Simulation summary

Hf₂CO (space group R-3m) | r2SCAN | crystallographic density D_x 13.09 g/cc | crystal binding energy relative to isolated atoms 7.68 eV per atom | DOS at the Fermi level 0.22 per eV per atom
OsCdSrO₅ (space group C2/c) | r2SCAN | maximal altermagnetic spin-splitting energy 0.18 eV | mean altermagnetic spin-splitting energy ⟨ΔE⟩ 0.050 eV | energy of the lowest non-altermagnetic order relative to the lowest altermagnetic order 3.4 meV per magnetic atom
MgYb₂I₆ (space group P-31m) | r2SCAN+rVV10 | atomic volume 38 Å^3/atom
Mo₄TiB₁₅ (space group P-62m) | PBE | crystallographic density D_x 5.98 g/cc | energy relative to competing phases 330 meV/atom | crystal binding energy relative to isolated atoms 6.31 eV per atom | DOS at the Fermi level 0.33 per eV per atom